Calculated properties

compound & system & theory & result \\
\hline
pyrrole adsorbed on bare RuO2(110) & coverage 0.85 per nm², intact & rev-vdW-DF2 & min. d(C–O), adsorbate C to surface O 1.39 Å \\
adsorption system of CN on hydroxylated Al$_{2}$O$_{3}$(0001) (α phase), 15.3 bridging OH nm^-2 & coverage 0.73 per nm², intact & r2SCAN+rVV10 & min. d(C–O), adsorbate C to surface O 1.92 Å; smallest H-acceptor separation among surface-donated O-H···N hydrogen bonds 2.10 Å; largest change in d(C–N) from the free to the adsorbed molecule 0.010 Å \\